DFT results

formula; symmetry; theory; result
K3LuV2O8; P-3m1; r2SCAN shifted to the HSE06 gap; "threshold energy for direct absorption of 1 per micrometer 5.11 eV; calculated offset of the absorption onset above the band gap 0.12 eV; threshold energy for direct absorption of 10 per micrometer 5.34 eV; direct absorption coefficient at 589 nm 0.00 per μm; photovoltaic efficiency limit of a 0.5 μm film from direct optical transitions 0.0 %"
NaYCo2F8; Cmmm, #65; r2SCAN+U shifted to the HSE06 gap; "n(0) 1.47; electronic part of the relative permittivity (εel) 2.17; n(589 nm) 1.48; zero-frequency electronic birefringence Δn(0) 0.032; double refraction for 589 nm light 0.034; νd 77"
Ni2Al9; P21/c; r²SCAN; "C44 65.6 GPa; C55 43.3 GPa; C66 61.3 GPa; C15 -8.1 GPa; C25 -3.8 GPa; C35 9.0 GPa"
KLa2PtO5; P4/mbm, #127; HSE06; maximum magnitude of the atomic-sphere moment μ(Pt) 0.45 μ_B
C11H16Cl3N5Pd; P-1, #2; r2SCAN+rVV10; "convex hull distance ΔE_hull 199 meV atom⁻¹; cohesion energy 4.50 eV per atom; D_calc 1.98 g/cc"
Pt3Ga2Bi; Cmcm, #63; r²SCAN; "avg. Bader charge (Pt) -0.77 e; avg. Bader charge (Ga) 0.79 e; avg. Bader charge (Bi) 0.73 e"
Ni12Sn3Si; P4/mmm, #123; r²SCAN; formation energy -0.20 eV per atom
Sc4CoPd2Zn; R-3m, #166; r²SCAN; "elastic shear modulus 42.0 GPa; Young's modulus (Y) 111 GPa; Poisson's coefficient ν 0.32; D_calc 6.12 g/cc; B 105 GPa; universal anisotropy index A^U 0.06"
Y2SeS; R3m, #160; r²SCAN; "ε″ (interband, 0.5 eV) 32; ε″ (interband, 0.75 eV) 46; ε″ (interband, 1 eV) 37; ε″ (interband, 1.25 eV) 24; ε″ (interband, 1.5 eV) 19; ε″ (interband, 2 eV) 11"
La4RhPt3; Pmm2, #25; r²SCAN; "mean Bader basin volume V_Bader of La 21.8 Å³; mean Bader basin volume V_Bader of Rh 26.0 Å³; mean Bader basin volume V_Bader of Pt 28.5 Å³"
Ca2LaRuO6; P-1; r²SCAN; "nearest-neighbour bond length d(Ru–O) 1.95 angstrom; nearest-neighbour bond length d(Ca–O) 2.25 angstrom; nearest-neighbour bond length d(La–O) 2.41 angstrom"
K2BaS12O12; P2/c, #13; r²SCAN; "K/G 2.25; longitudinal wave velocity 3.16 km/s; transverse sound velocity 1.67 km/s; mean sound speed 1.86 km/s; ΘD 203 K; minimum lattice thermal conductivity κ_min 0.49 W/m·K"
Rh4AgZn5; P4/mmm, #123; r²SCAN; "C_abs/V of a small sphere in water (400–700 nm) 20 μm²/μm³; C_abs/V of a small sphere in water (700–1350 nm) 6.5 μm²/μm³"
LuSc(BO3)2; R-3, #148; r²SCAN; "ab-plane hole mass 1.5 m_e; hole eff. mass (c direction) 2.9 m_e"
Zn2AlCr3S8; R-3m, #166; r2SCAN shifted to the HSE06 gap; "n(0) 2.68; electronic part of the relative permittivity (εel) 7.18; n(589 nm) 2.91; zero-frequency electronic birefringence Δn(0) 0.021; double refraction for 589 nm light 0.012; threshold energy for direct absorption of 1 per micrometer 2.78 eV"
γ-palladium(II) chloride; P2_1/c, #14; r2SCAN+rVV10; "K/G 2.08; longitudinal wave velocity 3.20 km/s; transverse sound velocity 1.73 km/s; mean sound speed 1.93 km/s; ΘD 206 K; minimum lattice thermal conductivity κ_min 0.48 W/m·K"
Rb4Zn7As7; Cmcm, #63; r2SCAN+rVV10; "ε″ (interband, 0.5 eV) 4.0; ε″ (interband, 0.75 eV) 1.3; ε″ (interband, 1 eV) 0.96; ε″ (interband, 1.25 eV) 0.72; ε″ (interband, 1.5 eV) 0.81; ε″ (interband, 2 eV) 3.4"
ZnGa; Cmcm, #63; r²SCAN; N(EF) 0.27 per eV per atom
Mo12PtSi3; Pmmm, #47; r²SCAN; "dNN(Mo–Mo) 2.39 angstrom; nearest-neighbour bond length d(Mo–Si) 2.72 angstrom; nearest-neighbour bond length d(Mo–Pt) 2.76 angstrom"
Zr5As3S; P6_3/mcm, #193; r²SCAN; "ε″ (interband, 0.5 eV) 64; ε″ (interband, 0.75 eV) 41; ε″ (interband, 1 eV) 30; ε″ (interband, 1.25 eV) 35; ε″ (interband, 1.5 eV) 39; ε″ (interband, 2 eV) 22"
CsV2O5; P21/c; r2SCAN+U; "C44 21.6 GPa; C55 17.8 GPa; C66 17.0 GPa; C15 -0.8 GPa; C25 -3.2 GPa; C35 4.4 GPa"
La4Mn2As5; P-3m1, #164; r2SCAN+rVV10; "principal EFG component Vzz at the Mn site -1.59 ×10²¹ V/m²; Mn quadrupolar asymmetry parameter ηQ 0.00; size of the Mn NMR quadrupolar coupling CQ 12.6 MHz; highest NQR transition frequency for Mn 3.79 MHz"
LaNiRhAs2; P4/nmm, #129; r²SCAN; "principal EFG component Vzz at the La site -2.17 ×10²¹ V/m²; La quadrupolar asymmetry parameter ηQ 0.28; size of the La NMR quadrupolar coupling CQ 10.8 MHz; highest NQR transition frequency for La 2.30 MHz; principal EFG component Vzz at the Rh site -3.87 ×10²¹ V/m²; Rh quadrupolar asymmetry parameter ηQ 0.35"
Hf2Co2Cu; Immm; r²SCAN; "dNN(Co–Co) 2.20 angstrom; nearest-neighbour bond length d(Co–Cu) 2.48 angstrom; nearest-neighbour bond length d(Hf–Co) 2.57 angstrom"
NiAl12; Im-3, #204; r²SCAN; "ε″ (interband, 3 eV) 14; ε″ (interband, 5 eV) 3.0"
VSe4At; C2/c, #15; r2SCAN+rVV10; total DOS at the Fermi energy calculated with SOC 0.12 per eV per atom
Sc2Pt3Zn2; C2/m, #12; r²SCAN; "principal EFG component Vzz at the Sc site 3.99 ×10²¹ V/m²; Sc quadrupolar asymmetry parameter ηQ 0.29; size of the Sc NMR quadrupolar coupling CQ 21.2 MHz; highest NQR transition frequency for Sc 4.51 MHz; principal EFG component Vzz at the Zn site -6.68 ×10²¹ V/m²; Zn quadrupolar asymmetry parameter ηQ 0.41"
Rb2CuICl3; Aea2, #41; r2SCAN+rVV10; formation energy -1.52 eV per atom
CsTlAgBr3; P2_1/m, #11; r2SCAN+rVV10; "Cs 5p PDOS per atom integrated over occupied states 6.0; occupied Cs 5p band center relative to the valence band maximum -7.12 eV; Tl 6s PDOS per atom integrated over occupied states 2.0; occupied Tl 6s band center relative to the valence band maximum -3.36 eV; Tl 6p PDOS per atom integrated over occupied states 0.8; Ag 4d PDOS per atom integrated over occupied states 9.9"
KSbTeO6; P312, #149; r²SCAN; V/N 15.8 Å3/atom
LaRu2Si2; I4/mmm; r²SCAN; "ε″ (interband, 3 eV) 12; ε″ (interband, 5 eV) 10"
NiRuZnAl; Pmmm, #47; r²SCAN; "R at λ = 450 nm 51 %; R at λ = 550 nm 53 %; R at λ = 633 nm 54 %; R at λ = 650 nm 55 %"